r2SCAN predicts that the (001) surface plane of Hf₂MgO₅ [Cmcm] (slab thickness = 15.5 Å) has a calculated bandgap of 4.22 eV.

PBEsol gives the (001) surface plane of clinopyroxene magnesium metagermanate (slab thickness = 7.6 Å) a VBM depth below vacuum of 6.60 eV.

PET-MAD-S 1.6+D3(BJ) (machine-learned potential) predicts that a sheet of MoSSe [P3̄m1] (1 monolayer) has a cleavage energy of 0.44 J m⁻².

MACE-MPA-0 (machine-learned potential) predicts that scandium tantalate (ScTaO₄) [P2₁] has a shear modulus (VRH average) of 93.44 GPa, a modulus of elasticity (Hill average) of 243.1 GPa and a largest normal-mode wavenumber at the simulation cell's Brillouin-zone center of 792.4 cm-1.

PET-MAD-S 1.6 (machine-learned potential) predicts that Ca₂P [R3̄m] has a formation energy per atom of -1.03 eV atom⁻¹.

PBE gives Sn₄Tl₂AgCuP₈ [C2] (remark: doubtful: it includes the strain energy of another functional's geometry) a formation energy per atom of 0.01 eV atom⁻¹.

HSE06@PBE predicts that the (100) surface of rutile SnO2 [P42/mnm] (9.5 Å film) has a calculated lowest direct bandgap of 3.126 eV. Experimentally, bulk SnO2 (rutile, P42/mnm) has a band gap of 3.5 eV.

PET-MAD-S 1.6 (machine-learned potential) predicts that the (101̄0) surface plane of ZnRbBr₃ [P6₃/mmc] (slab thickness = 19.1 Å) has a surface energy per unit area of 0.12 J m⁻².